{"compound": "the gas-phase ion-pair formation e⁻ + SiMe3(iBu) → SiMe2(iBu)⁺ + CH3⁻ + e⁻", "method": "PBE0-D3(BJ)//ωB97X-D3(BJ)", "remark": "not checked against measurements", "thermochemical threshold energy at 0 K [eV]": 9.78}
{"compound": "α-AlF3(01-12) at its fivefold site", "system": "reaction AlBr2* + F* → Al vacancy + AlFBr2(g) at a top Al atom (originally bonded to 5 F), 1.92 nm² cell", "method": "RPBE//r²SCAN+rVV10", "remark": "not checked against measurements; a state may be metastable", "desorption energy of the etch product [eV]": 1.48}
{"compound": "the third transition state in the aqueous cleavage of the Si-O bond of Si(CH3)2(OH)-OSi(OH)3 (a cluster model of a low-k organosilicate) by water", "system": "3 further explicit waters, in pure water, associative path; at this point: Si-O breaks and 3 H transfers", "method": "B3LYP-D4/C-PCM", "Si-O distance (bond to the leaving group) [Å]": 1.894, "magnitude of the imaginary frequency [cm-1]": 497}
{"compound": "gas-phase reaction AsH2(NMe2) → AsH3 + MeN=CH2", "method": "ωB97M-V//PBE0-D3(BJ)", "remark": "not checked against measurements", "activation enthalpy at 298 K (one step) [kJ/mol]": 335.9, "Gibbs energy of activation at 298 K and 1 bar (one step) [kJ/mol]": 337, "Gibbs energy of activation at 500 K and 1 bar (one step) [kJ/mol]": 338, "Gibbs energy of activation at 700 K and 1 bar (one step) [kJ/mol]": 338}
{"compound": "cyclo[C(CH2CH3)CH2CH2CHCHCH]* on Mo(110)", "method": "detailed balance with unit sticking on rev-vdW-DF2", "remark": "this method missed its lab check on binding energies", "log10 of the desorption rate constant in s⁻¹ (200 °C)": -10.5, "log10 of the desorption rate constant in s⁻¹ (300 °C)": -5.3, "log10 of the desorption rate constant in s⁻¹ (400 °C)": -1.8}
{"compound": "Mo(NH2)F2* dissociation to MoF2* + NH2* on β-Mo2N(001) (Mo/N termination)", "method": "RPBE//rev-vdW-DF2", "activation barrier from the adsorbed reactant [eV]": 0.90}
{"compound": "α-quartz SiO2", "space_group": "P3221", "system": "Cu on Si's site, net spin 2 μB at charge -1 and 1 μB at charge -2", "method": "r2SCAN meta-GGA", "remark": "this method missed its lab check", "transition level above valence band (-1/-2) [eV]": 4.05, "transition level below conduction band (-1/-2) [eV]": 2.56}
{"compound": "hexagonal Zn", "space_group": "P63/mmc", "system": "cleavage on the (0001) plane, split where the atomic layer spacing is 2.46 Å", "method": "r2SCAN meta-GGA", "traction (at a rigid opening of 1.4 Å) [GPa]": 2.71, "traction (at a rigid opening of 1.9 Å) [GPa]": 2.11, "traction (at a rigid opening of 2.6 Å) [GPa]": 1.38, "traction (at a rigid opening of 3.6 Å) [GPa]": 0.21}
{"compound": "Al(hfac)(CH3)2 adsorbed on Ru(0001)", "system": "hfac: hexafluoroacetylacetonate", "method": "rev-vdW-DF2", "remark": "some starts fell apart, so it may be short-lived", "zero-point energy change on adsorption [eV]": -0.06, "net Bader charge on the adsorbate [e]": -1.06, "work function change on adsorption (one adsorbate per 1.59 nm²) [eV]": -0.08, "highest harmonic wavenumber of the adsorbate [cm-1]": 3050}
{"compound": "4H-SiC", "space_group": "P63mc", "system": "C on Si's site next to interstitial H, in its lowest form at each charge", "method": "HSE06 hybrid DFT", "remark": "its two charges lie on unlike sites or axes; not checked against measurements", "transition level above valence band (+1/0) [eV]": 1.46, "pressure coefficient of the transition level's height above the valence band (+1/0) [meV/GPa]": 5, "pressure coefficient of the transition level's depth below the conduction band (+1/0) [meV/GPa]": -3}
{"compound": "gaseous Al(Me-amd)(CH3)2", "system": "10 Pa in 100 Pa of N2, Me-amd: N,N'-dimethylacetamidinate", "method": "unimolecular rate theory on CCSD(T)//PBE0-D3(BJ)", "remark": "the same calculation in ωB97M-V missed its lab check on main-group rates", "log10 of an upper bound on the total one-step unimolecular decomposition rate in s⁻¹ (100 °C)": -22.2, "log10 of an upper bound on the total one-step unimolecular decomposition rate in s⁻¹ (200 °C)": -14.3, "log10 of an upper bound on the total one-step unimolecular decomposition rate in s⁻¹ (300 °C)": -8.6, "log10 of an upper bound on the total one-step unimolecular decomposition rate in s⁻¹ (400 °C)": -4.4, "temperature at which an upper bound on the total one-step unimolecular decomposition rate reaches 0.01 s⁻¹ [°C]": 475}
{"compound": "gas-phase dissociative ionization e⁻ + IrCp(NCMe) → Ir(NCMe)⁺ + Cp + 2 e⁻", "system": "NCMe: acetonitrile", "method": "r²SCAN-D4//ωB97X-D3(BJ)", "remark": "not checked against measurements", "thermochemical threshold energy at 0 K [eV]": 10.63}
{"compound": "amorphous HfO2 with 6.7 OH/nm²", "system": "reaction O-H* + HfCp2Me2 → O-Hf(C5H5)2Me* + CH4 (HfCp2Me2 = bis(cyclopentadienyl)dimethylhafnium) at a full inhibitor layer of trimethoxy(propyl)silane (bound by Si(nPr)(OMe)3 + H* → SiC5H13O2* + CH4O; 2.5 per nm²), less one molecule per cell,, 10 Pa gas pressure, 1.19 nm² cell", "method": "transition-state theory on r²SCAN+rVV10", "remark": "not checked against measurements; one patch of a glass that a learned potential made; with estimated vibrations", "log10 of the net rate per site in s⁻¹, ignoring competing reactions (150 °C)": -7.4, "log10 of the net rate per site in s⁻¹, ignoring competing reactions (250 °C)": -6.5, "log10 of the net rate per site in s⁻¹, ignoring competing reactions (350 °C)": -5.8}
{"compound": "low-density a-InGaZnO4 (ρ = 5.53 g/cm³)", "system": "In atom (with a share of the trapped electrons; neighbours O at 2.13, 2.18, 2.24 and 2.26 Å; nearest metal In at 2.81 Å; 3.74 Å from the defect) at interstitial H (charge -1; as a hydroxyl; nearest metals Zn at 2.3 Å, In at 2.5 Å, In at 2.6 Å, In at 3.0 Å and Ga at 3.5 Å)", "method": "r2SCAN meta-GGA", "remark": "not checked against measurements; a learned potential made the glass; metals trap two of the electrons, and in HSE06 such forms are almost never as stable as charge +1; includes a lasting rearrangement of the glass; without the cell's charged background, about 0.2 eV higher per unit of positive charge; with the core hole its sign may differ", "initial-state In 1s binding-energy shift (relative to its element's mean in the defect-free film) [eV]": 0.16, "initial-state In 1s binding-energy shift (relative to the same atom without the defect) [eV]": 0.23}
{"compound": "the third intermediate in the aqueous cleavage of the Si-O bond of SiF3-OPO(OH)2 (a cluster model of phosphosilicate glass) by F⁻", "system": "3 further explicit waters, etchant at 1 mol/L, associative path; at this point: adduct", "method": "B3LYP-D4/C-PCM", "Si-O distance (bond to the leaving group) [Å]": 1.833}
{"compound": "single Ru adatom on monolayer WS2", "method": "DFT (PBEsol)", "remark": "the same calculation in r2SCAN+rVV10 missed its lab check on metal adatoms", "adsorption energy from the free atom (negative if bound) [eV]": -3.459}